formula & space group & method & result \\
\hline
Rb$_2$LiLu(BO$_3$)$_2$ & #164 & HSE06 hybrid DFT & magnetization M 0.00 μB per atom \\
Rb$_2$NaOsO$_6$ & #44 & r2SCAN meta-GGA & E$_{form}$ -1.41 eV/atom \\